First-principles data

compound, symmetry, system, functional, remark, surface energy [J/m2]
In5Ge (010), "Cmmm, #65", 8.2 Å film, r²SCAN, -, 0.29
Ag2Cu3Al2, C2/m, "(001) surface, 6.9 Å film", PBEsol, -, 1.27
Au4Si (110), "I-42m, #121", 4.0 Å film, HSE06, doubtful: it includes the strain energy of another functional's geometry, 0.83
CrIr5, Amm2, "(110) surface, 3.4 Å film", r²SCAN, doubtful, 2.78
CaLa2Ru (100), "C2/m, #12", 18.8 Å film, HSE06, doubtful: it includes the strain energy of another functional's geometry, 0.39
Rb2MgClBr3 (100), "Immm, #71", 5.0 Å film, HSE06, -, 0.14
Ta4In (001), "I4/m, #87", 6.9 Å film, WC, doubtful: it includes the strain energy of another functional's geometry, 2.49
WMoIrAg (010), "Pmm2, #25", 11.2 Å film, PBEsol, -, 2.35
Sr5Mg, P-62m, "(10-10) surface, 12.1 Å film", r²SCAN, -, 0.41
InAu3Sn (001), "Pmmn, #59", 9.8 Å film, PBEsol, -, 0.82
Ca2RhAl (11-20), "R3m, #160", 8.4 Å film, r²SCAN, -, 0.85
Ti6Pb2O (10-10), "P-3m1, #164", 20.6 Å film, MACE-MPA-0 (machine-learned potential), -, 1.17
CsPbTlBr6 (11-20), "P312, #149", 3.8 Å film, r²SCAN+rVV10, doubtful: it includes the strain energy of another functional's geometry, 0.16
Zr5RuCo4 (110), "P4/mmm, #123", 9.0 Å film, PBEsol, -, 1.79
WSnS3Se (110), "Imm2, #44", 10.2 Å film, r²SCAN, -, 0.27
SrHfPt (100), "P4/nmm, #129", 9.3 Å film, r²SCAN, -, 1.19
Cr3Pd7 (110), "C2/m, #12", 14.9 Å film, r²SCAN+rVV10, not the ground state; doubtful: it includes the strain energy of another functional's geometry, 2.09
HfAuAg (100), "P4/nmm, #129", 6.9 Å film, TM, doubtful: it includes the strain energy of another functional's geometry, 1.98
AgBi2Se3Cl (010), "P21/m, #11", 10.2 Å film, PBEsol, -, 0.45
TiNbPdZn (110), "P4mm, #99", 4.0 Å film, PET-OMAD-S (machine-learned potential), -, 1.77
CaGeO3 perovskite (001), "Pnma, #62", 7.9 Å film, LDA, doubtful: it includes the strain energy of another functional's geometry, 1.50
CaMgAuAl, C2/m, "(001) surface, 15.1 Å film", r²SCAN, -, 1.00
NpPt, Cmcm, "(010) surface, 10.3 Å film", LDA, -, 1.39
LiFePb2O6, C2/c, "(001) surface, 8.5 Å film", HSE06, not the ground state; doubtful: it includes the strain energy of another functional's geometry, 1.12
YCr6Ge6, P6/mmm, "(10-11) surface, 7.7 Å film", PBEsol, doubtful, 1.94
Y5CuGa4 (110), "P4/mmm, #123", 9.8 Å film, HISS, doubtful: it includes the strain energy of another functional's geometry, 1.07
Rb2CdZn2S4 (010), "C2/m, #12", 7.7 Å film, LDA, doubtful: it includes the strain energy of another functional's geometry, 0.65
YZn2Sn2 (001), "Cmcm, #63", 6.5 Å film, PET-OMat-S (machine-learned potential), -, 0.80
CaCuZnAl, R3m, "(11-20) surface, 6.4 Å film", PET-OMAD-S (machine-learned potential), -, 1.06
Pt8Ni (001), "I4/mmm, #139", 5.8 Å film, PBEsol, -, 2.28
CaCu2P2 (100), "P4/nmm, #129", 7.9 Å film, MACE-MPA-0 (machine-learned potential), -, 0.73
ScPd4Au3, I4/mmm, "(100) surface, 4.1 Å film", HSE06, doubtful: it includes the strain energy of another functional's geometry, 1.35